Mg9PtSi10P20 in I-4 by r2SCAN meta-GGA => volume 20.5 Å³ per atom
lanthanum dioxymonocyanamide in P-3m1 by DD-r²SCANH with spin-orbit coupling => excess of the least direct gap over the band gap by DD-r2SCANH 0.00 eV
Na7Li in Fm-3m, (110) surface by r2SCAN meta-GGA => surface energy 0.27 J/m²
CaCuGe2O6(20-1) surface in C2/c by r²SCAN+U+rVV10 (remark: perhaps lowered by a distortion) => surface energy 1.30 J/m²
Er3RhB4 in Pmmm by DFT (PBEsol) => bulk modulus 154 GPa
PbHg6Al8Te20 in I-4 by r2SCAN meta-GGA => formation energy -0.41 eV per atom
delafossite YCuO2 in R-3m by r2SCAN meta-GGA => formation energy -2.59 eV per atom
Nb12NiSi5 in I422 by r2SCAN meta-GGA => density 7.49 g/cm³, energy above competing phases 6 meV/atom, cohesive energy 6.42 eV/atom, states at Fermi level 0.65 per eV per atom
Cs2Hf7O15 in C2/m by HSE06 hybrid DFT => calculated least direct gap 4.75 eV
BaAcAgTe3 in Pnma by an optimally tuned hybrid (PBE-based, with a spin-orbit correction) => calculated excess of the least direct gap over the band gap, by the optimally tuned hybrid 0.00 eV
Sr2Ca3O(O2)4 in C2/m by HSE06 hybrid DFT => calculated least direct gap 5.31 eV, calculated band gap with spin-orbit coupling 5.20 eV
W19S36 in R3 by r²SCAN+rVV10 => bulk modulus 59 GPa
HgIn2Te2(012) surface in P21/m by r²SCAN+rVV10 => surface energy 0.38 J/m²
HgSc2HfS6 in C2/m by HSEsol => calculated band gap 2.16 eV
NaYPt6Au2B2 in P6/mmm by r2SCAN meta-GGA => volume 16.6 Å³ per atom
HgCdZn(SH)S2Cl in P-1 by HSE06+D3 => net magnetic moment 0.00 μB per atom
LiCoV4O8 in R3m by r2SCAN meta-GGA => volume 10.2 Å³ per atom
CsSc8Al2N3Te2 in P4/mmm by r2SCAN meta-GGA => formation energy -1.35 eV per atom
LiBeGa4As5 in I-4 by r2SCAN meta-GGA => hole mass in the heaviest direction 0.36 mₑ, holes' distance to the next band at their edge 0.09 eV, holes' least distance to the next band, among the states near their edge 0.02 eV, distance from the holes' edge to the other spin's 0.00 eV
Ti9Ta3Sn6C8 in Pm by r2SCAN meta-GGA => calculated band gap 0.00 eV
MgZrNi3ZnSb3 in Cm by r²SCAN+rVV10 => calculated band gap 0.00 eV
RbCrTiO4 in P21/m by HSE06 hybrid DFT => calculated least direct gap 3.89 eV
TlPbSbO6(10-12) surface in P312 by r2SCAN meta-GGA => surface energy 0.98 J/m²
Tl2Cr3O12(001) surface in P21/c by r²SCAN+U => adsorption energy of H2O on a metal or metalloid ion -0.91 eV, adsorption energy of NH3 on a metal or metalloid ion -1.36 eV, adsorption energy of H2O on a metal or metalloid ion less that of NH3 0.45 eV
Ca2Rh3Si in R-3m by r2SCAN meta-GGA => mean energy of a set of vacancies 1.47 eV
KLaGeO4 in Pnma by HSE06 hybrid DFT => calculated least direct gap 5.36 eV
CuAlBO4 in Pnma by r²SCAN+U => largest atomic moment 0.73 μB, magnetisation 0.00 T, lead of parallel spins over the best other order -9 meV per magnetic atom
Ta4PtC3(10-10) surface in P63/mmc by r2SCAN meta-GGA => surface energy 2.08 J/m²
HfTi2N in Cmmm by r2SCAN meta-GGA => volume 14.8 Å³ per atom
fluoroperovskite cesium calcium fluoride by EOM-CCSD => mean energy of the F centre's absorption band by EOM-CCSD 4.05 eV, photon energy of the lowest part of the F centre's band by EOM-CCSD 3.74 eV, splitting of the F centre's band by EOM-CCSD 0.92 eV
PtScTe in P-3m1 by r2SCAN meta-GGA => volume 27.1 Å³ per atom
Cr2(TeO3)3 in P-3c1 by r2SCAN meta-GGA (remark: the magnetic order is undecided) => net magnetic moment 0.00 μB per atom